Simulation summary

At the PBE0@PBE level, the wurtzite cadmium sulfide (11-20) surface (film thickness 8.3 Å) shows an ionization energy of 7.2 eV. When CdS (P63mc) is measured, the ionisation energy is 7.21 eV.

According to rVV10, a sheet of MoO3-II [P21/m] (3 layers) has an ionization energy of 8.6 eV. When MoO3 (Pnma) is measured, the ionisation energy is 9.5 eV.